| formula | space group | method | remark | result |
|---|---|---|---|---|
| NiPSe3 | R-3 | HSE06+D3 | not the ground state | net spin moment 0.40 μB/atom |
| SrB2PtO6 | #148 | DD-RSH-CAM | - | calculated widest DOS gap near the Fermi level E_F 5.785 eV; calculated ε(lowest unoccupied) − ε(highest occupied) 5.785 eV |